{"formula": "AuAgSc2", "sg": "Fm-3m, #225", "xc": "DFT (r2SCAN)", "density of states within about 0.2 eV of the Fermi energy [states/eV per atom]": 0.671, "average band velocity magnitude at EF [10⁵ m/s]": 4.819}
{"formula": "ZrTiH2", "sg": "Pmmm, #47", "case": "-1% biaxial strain in the (010) plane", "xc": "LAK", "density of states within about 0.2 eV of the Fermi energy [states/eV per atom]": 0.450, "average band velocity magnitude at EF [10⁵ m/s]": 3.375}
{"formula": "Cu2MnSnSe4", "sg": "I-42m", "case": "on the lattice of Cu2MnSnS4", "xc": "DFT (PBE)", "density of states within about 0.2 eV of the Fermi energy [states/eV per atom]": 0.219, "spin polarisation of the electronic states near the Fermi level [%]": 12.35, "highest spin magnetic moment among all atomic sites [μ_B]": 3.810}
{"formula": "MgNd2Cu2", "sg": "P4/mbm", "case": "-0.8% biaxial strain in the (001) plane", "xc": "DFT (PBEsol)", "remark": "doubtful", "density of states within about 0.2 eV of the Fermi energy [states/eV per atom]": 3.936, "elastic strain energy [meV per atom]": 25.71}
{"formula": "Ta2NbW2C5", "sg": "R-3m, #166", "case": "at 2.5 GPa", "xc": "DFT (PBEsol)", "density of states within about 0.2 eV of the Fermi energy [states/eV per atom]": 0.320}
{"formula": "elemental bismuth-IV", "sg": "Cmce, #64", "case": "-1.6% biaxial strain in the (001) plane", "xc": "DFT (PBEsol)", "density of states within about 0.2 eV of the Fermi energy [states/eV per atom]": 0.572, "elastic strain energy [meV per atom]": 3.706, "mean in-plane stress (negative in compression) [GPa]": -1.247}
{"formula": "Ag2CuSn", "sg": "P3m1, #156", "case": "at 2.5 GPa", "xc": "DFT-LDA", "remark": "doubtful: the k-mesh, or the interpolation on it, may be too coarse", "density of states within about 0.2 eV of the Fermi energy [states/eV per atom]": 0.345, "average band velocity magnitude at EF [10⁵ m/s]": 9.314}
{"formula": "Nb2SeTe3", "case": "isolated sheet, +1.6% uniaxial strain along a shortest lattice vector", "xc": "DFT (r2SCAN)", "density of states within about 0.2 eV of the Fermi energy [states/eV per atom]": 0.689, "elastic strain energy [meV per atom]": 1.895, "uniaxial stress (tension positive) [N/m]": 1.135}